Simulation summary

DFT-PBEsol predicts that Co4HfTaSi4 (space group Cmmm) has a bulk resistivity at room temperature of 14 uOhm cm.
DFT-PBEsol gives Tl<sub>2</sub>ZrCl<sub>4</sub>IBr (space group Cm, monoclinic) (remark: doubtful: two programs disagree under PBEsol) a CBM effective mass of 1.53 m_0.
DFT-PBEsol gives LaRuGe<sub>2</sub> (space group R-3m, rhombohedral) a computed E<sub>gap</sub> of 0.0 eV.
r²SCAN+D3(BJ) gives TaWMo<sub>2</sub>S<sub>8</sub> (space group P3m1, trigonal) (biaxially strained by +1.5% in the (0001) plane, cell otherwise fixed) a mean distance to the closest neighbouring atom of 2.430 Å, a distance from sulfur to the closest atom in its first coordination shell of 2.421 Å and a longest S–neighbour distance in the first coordination sphere of 2.450 Å.
DFT (LDA) gives A15 V3Ir (space group Pm-3n) (+3.6% biaxial strain in the (111) plane) a density of states within about 0.2 eV of the Fermi energy of 0.756 states/eV per atom.
DFT-r2SCAN gives Li5NI2 (space group Immm) an enthalpy of formation of -1.0 eV per atom.
EAM (force field) gives PtAu<sub>5</sub> (space group C2/m, monoclinic) a lowest q = 0 optical phonon frequency ν<sub>opt</sub> (minus sign if imaginary) of 45.74 cm-1.
DFT-PBEsol gives MnFeZnAl<sub>3</sub> (space group I4/mmm, tetragonal) an atomic volume of 13 Å^3/atom.